First-principles data

r²SCAN run on amorphous InGaZnO4 of low density (5.24 g/cm³), O atom (bonded to 2 In and 1 Ga; 2.18 Å from the defect) at an O vacancy (charge 0; the missing O was bonded to 1 In, 1 Ga and 1 Zn; nearest metals Ga at 1.4 Å, Zn at 1.8 Å, In at 2.2 Å, Zn at 3.0 Å and In at 3.5 Å) (remark: such values missed their lab check; a learned potential made the glass) finished: nuclear quadrupole coupling constant C_Q of ¹⁷O = 3.80 MHz, quadrupolar asymmetry parameter η_Q = 0.71
r²SCAN run on amorphous Ga-Zn oxide (Ga:Zn = 1:5), O atom (neighbours Zn at 1.91 Å (which has 3 O), Zn at 1.94 Å (3 O), Zn at 1.95 Å (5 O), Zn at 1.95 Å (4 O); 2.49 Å from the defect) at an O vacancy holding one H (charge -1; as H on metal; the missing O was bonded to 4 Zn; nearest metals Zn at 1.4 Å, Zn at 1.6 Å, Zn at 1.8 Å, Zn at 2.2 Å and Zn at 3.6 Å) (remark: such values missed their lab check; a learned potential made the glass; metals trap two of the electrons, and in HSE06 such forms are almost never as stable as charge +1; the sign means little, as η is near 1) finished: nuclear quadrupole coupling constant C_Q of ¹⁷O = -1.11 MHz, quadrupolar asymmetry parameter η_Q = 0.79
HSE06 on r2SCAN geometries run on amorphous In-Ga mixed oxide with a molar In-to-Ga ratio of 1:1, O atom (bonded to 2 In and 2 Ga; 3.14 Å from the defect) at interstitial H (charge +1; as a hydroxyl; nearest metals Ga at 2.5 Å, Ga at 2.6 Å, In at 2.7 Å, In at 3.0 Å and In at 3.0 Å) (remark: such values missed their lab check; a learned potential made the glass) finished: nuclear quadrupole coupling constant C_Q of ¹⁷O = 2.54 MHz
LAK on r2SCAN geometries run on amorphous In-Ga-Zn-O (In:Ga:Zn = 1:1:4), O atom (bonded to 2 In and 1 Ga; 2.98 Å from the defect) at interstitial H (charge +1; as a hydroxyl; nearest metals Zn at 2.5 Å, Zn at 2.5 Å, In at 2.6 Å, Zn at 2.7 Å and In at 2.7 Å) (remark: such values missed their lab check; a learned potential made the glass; includes a lasting rearrangement of the glass) finished: nuclear quadrupole coupling constant C_Q of ¹⁷O = 3.66 MHz
HSE06 on r2SCAN geometries run on amorphous In-Ga mixed oxide with a molar In-to-Ga ratio of 1:2, O atom (bonded to 1 In and 2 Ga at 1.84 to 2.17 Å) (the higher in coupling of 2 such), quenched sample no. 1, free of defects (remark: such values missed their lab check; a learned potential made the glass) finished: nuclear quadrupole coupling constant C_Q of ¹⁷O = 4.55 MHz
HSE06 on r2SCAN geometries run on amorphous In-Ga-Zn-O (In:Ga:Zn = 4:1:1), O atom (bonded to 2 In and 1 Ga at 1.93 to 2.15 Å), quenched sample no. 1, free of defects (remark: such values missed their lab check; a learned potential made the glass) finished: nuclear quadrupole coupling constant C_Q of ¹⁷O = 3.22 MHz
HSE06 on r2SCAN geometries run on amorphous Ga-Zn oxide (Ga:Zn = 5:1), O atom (bonded to 2 Ga and 1 Zn; 3.07 Å from the defect) at an O vacancy (charge 0; the missing O was bonded to 3 Ga; nearest metals Ga at 1.5 Å, Ga at 1.9 Å, Ga at 2.5 Å, Ga at 3.1 Å and Ga at 3.5 Å) (remark: such values missed their lab check; a learned potential made the glass) finished: nuclear quadrupole coupling constant C_Q of ¹⁷O = 5.43 MHz
LAK on r2SCAN geometries run on amorphous In-Ga-Zn-O (In:Ga:Zn = 1:3:2), O atom (bonded to 2 In and 1 Ga; 3.71 Å from the defect) at an O vacancy holding one H (charge +1; as H on metal; the missing O was bonded to 2 Ga and 1 Zn; nearest metals Ga at 1.9 Å, Zn at 1.9 Å, Ga at 2.4 Å, Ga at 3.7 Å and Zn at 3.9 Å) (remark: such values missed their lab check; a learned potential made the glass) finished: nuclear quadrupole coupling constant C_Q of ¹⁷O = -3.68 MHz
r²SCAN run on amorphous In-Ga-Zn-O (In:Ga:Zn = 1:2:1), O atom (bonded to 2 In, 1 Ga and 1 Zn at 1.87 to 2.48 Å), quenched sample no. 1, free of defects (remark: such values missed their lab check; a learned potential made the glass) finished: nuclear quadrupole coupling constant C_Q of ¹⁷O = 3.35 MHz, quadrupolar asymmetry parameter η_Q = 0.53
LAK on r2SCAN geometries run on amorphous In-Ga-Zn-O (In:Ga:Zn = 3:1:1), O atom (bonded to 2 In and 1 Ga; 3.23 Å from the defect) at interstitial H (charge +1; as a hydroxyl; nearest metals In at 2.4 Å, In at 2.8 Å, Zn at 2.8 Å, In at 2.8 Å and In at 2.9 Å) (remark: such values missed their lab check; a learned potential made the glass) finished: nuclear quadrupole coupling constant C_Q of ¹⁷O = 4.83 MHz
r²SCAN run on amorphous In-Ga-Zn-O (In:Ga:Zn = 1:3:6), O atom (bonded to 1 In, 1 Ga and 2 Zn; 2.76 Å from the defect) at an O vacancy holding one H (charge +1; as H on metal; the missing O was bonded to 1 In, 1 Ga and 2 Zn; nearest metals Ga at 1.9 Å, Zn at 2.0 Å, Zn at 2.4 Å, In at 2.8 Å and Zn at 3.6 Å) (remark: such values missed their lab check; a learned potential made the glass) finished: nuclear quadrupole coupling constant C_Q of ¹⁷O = -2.36 MHz, quadrupolar asymmetry parameter η_Q = 0.42
r2SCAN with semicore states run on amorphous In-Ga oxide (In:Ga = 1:5), O atom (bonded to 3 Ga at 1.89 to 1.91 Å) (the lower in coupling of 2 such), defect-free, quenched sample 1 (remark: such values missed their lab check; a learned potential made the glass) finished: nuclear quadrupole coupling constant C_Q of ¹⁷O = 4.50 MHz
HSE06 on r2SCAN geometries run on amorphous In-Ga-Zn oxide (In:Ga:Zn = 2:3:1), O atom (bonded to 1 In and 3 Ga; 2.46 Å from the defect) at interstitial H (charge +1; as a hydroxyl; nearest metals Ga at 2.4 Å, Ga at 2.5 Å, Ga at 2.8 Å, Ga at 2.8 Å and In at 3.2 Å) (remark: such values missed their lab check; a learned potential made the glass) finished: nuclear quadrupole coupling constant C_Q of ¹⁷O = 2.37 MHz
HSE06 on r2SCAN geometries run on amorphous In-Ga-Zn oxide (In:Ga:Zn = 5:1:3), O atom (bonded to 1 In, 1 Ga and 1 Zn at 1.85 to 2.13 Å), defect-free, quenched sample 1 (remark: such values missed their lab check; a learned potential made the glass) finished: nuclear quadrupole coupling constant C_Q of ¹⁷O = 4.60 MHz
LAK on r2SCAN geometries run on amorphous In-Ga-Zn oxide (In:Ga:Zn = 5:1:6), O atom (bonded to 1 In, 1 Ga and 1 Zn; to 2 In, 1 Ga and 1 Zn without the defect; 2.18 Å from the defect) at interstitial H (charge -1; as a hydroxyl; nearest metals Zn at 2.4 Å, In at 2.6 Å, In at 2.8 Å, In at 2.9 Å and In at 3.1 Å) (remark: such values missed their lab check; a learned potential made the glass; metals trap two of the electrons, and in HSE06 such forms are almost never as stable as charge +1; includes a lasting rearrangement of the glass) finished: nuclear quadrupole coupling constant C_Q of ¹⁷O = -1.92 MHz
r2SCAN with semicore states run on amorphous In-Zn mixed oxide with a molar In-to-Zn ratio of 1:3, O atom (bonded to 2 In and 2 Zn at 1.98 to 2.29 Å), quenched sample no. 1, free of defects (remark: such values missed their lab check; a learned potential made the glass) finished: nuclear quadrupole coupling constant C_Q of ¹⁷O = 3.16 MHz
HSE06 on r2SCAN geometries run on amorphous In-Ga-Zn-O (In:Ga:Zn = 10:1:1), O atom (bonded to 3 In and 1 Zn at 1.89 to 2.27 Å), quenched sample no. 3, free of defects (remark: such values missed their lab check; a learned potential made the glass) finished: nuclear quadrupole coupling constant C_Q of ¹⁷O = 1.17 MHz
r2SCAN with semicore states run on amorphous In-Ga-Zn-O (In:Ga:Zn = 3:1:2), O atom (bonded to 2 In, 1 Ga and 1 Zn at 1.86 to 2.24 Å), quenched sample no. 1, free of defects (remark: such values missed their lab check; a learned potential made the glass) finished: nuclear quadrupole coupling constant C_Q of ¹⁷O = 1.48 MHz
LAK on r2SCAN geometries run on amorphous In-Zn mixed oxide with a molar In-to-Zn ratio of 1:5, O atom (bonded to 1 In and 3 Zn; 3.28 Å from the defect) at an O vacancy (charge +2; the missing O was bonded to 2 In and 2 Zn; nearest metals In at 1.8 Å, Zn at 2.2 Å, Zn at 2.5 Å, In at 2.9 Å and Zn at 3.2 Å) (remark: such values missed their lab check; a learned potential made the glass) finished: nuclear quadrupole coupling constant C_Q of ¹⁷O = 2.76 MHz
r2SCAN with semicore states run on amorphous In-Zn mixed oxide with a molar In-to-Zn ratio of 2:1, O atom (bonded to 3 In and 1 Zn at 1.99 to 2.20 Å), quenched sample no. 1, free of defects (remark: such values missed their lab check; a learned potential made the glass) finished: nuclear quadrupole coupling constant C_Q of ¹⁷O = 1.84 MHz
HSE06 on r2SCAN geometries run on In2O3 (amorphous), O atom (bonded to 4 In; 3.69 Å from the defect) at interstitial H (charge +1; as a hydroxyl; nearest metals In at 2.6 Å, In at 2.6 Å, In at 2.8 Å, In at 2.8 Å and In at 3.5 Å) (remark: such values missed their lab check; a learned potential made the glass) finished: nuclear quadrupole coupling constant C_Q of ¹⁷O = 3.44 MHz
LAK on r2SCAN geometries run on amorphous In-Ga-Zn-O (In:Ga:Zn = 2:2:1), O atom (bonded to 2 In and 1 Ga; 3.89 Å from the defect) at interstitial H (charge +1; as a hydroxyl; nearest metals Ga at 2.3 Å, Ga at 2.4 Å, Ga at 2.6 Å, Zn at 2.7 Å and In at 2.7 Å) (remark: such values missed their lab check; a learned potential made the glass) finished: nuclear quadrupole coupling constant C_Q of ¹⁷O = 4.46 MHz
r²SCAN run on amorphous In-Zn oxide (In:Zn = 5:1), O atom (bonded to 4 In at 2.08 to 2.34 Å), defect-free, quenched sample 2 (remark: such values missed their lab check; a learned potential made the glass) finished: nuclear quadrupole coupling constant C_Q of ¹⁷O = 2.60 MHz, quadrupolar asymmetry parameter η_Q = 0.38
r²SCAN run on amorphous In-Zn oxide (In:Zn = 1:1), O atom (bonded to 2 In and 2 Zn; 2.72 Å from the defect) at an O vacancy holding two H (charge +2; as one H on metal and a hydroxyl; the missing O was bonded to 2 In and 1 Zn; nearest metals Zn at 1.9 Å, In at 2.0 Å, In at 2.3 Å, In at 3.2 Å and In at 3.4 Å) (remark: such values missed their lab check; a learned potential made the glass; the sign means little, as η is near 1) finished: nuclear quadrupole coupling constant C_Q of ¹⁷O = -0.88 MHz, quadrupolar asymmetry parameter η_Q = 0.97
HSE06 on r2SCAN geometries run on amorphous In-Ga-Zn-O (In:Ga:Zn = 2:1:2), O atom (bonded to 2 In and 1 Ga; to 3 In and 1 Ga without the defect; 3.51 Å from the defect) at interstitial H (charge -1; as a hydroxyl; nearest metals Zn at 2.3 Å, Zn at 2.4 Å, In at 2.5 Å, In at 2.7 Å and In at 3.3 Å) (remark: such values missed their lab check; a learned potential made the glass; metals trap two of the electrons, and in HSE06 such forms are almost never as stable as charge +1; includes a lasting rearrangement of the glass; the sign means little, as η is near 1) finished: nuclear quadrupole coupling constant C_Q of ¹⁷O = 4.10 MHz